When a Pb substitutional on Hf (site 1 of 2) in Hf₂TaNb₃N₆ in No. 156 (1 of 8 replaced) is calculated with BEEF-vdW (remark: doubtful: it includes the strain energy of another functional's geometry), the substitution energy is 7.15 eV.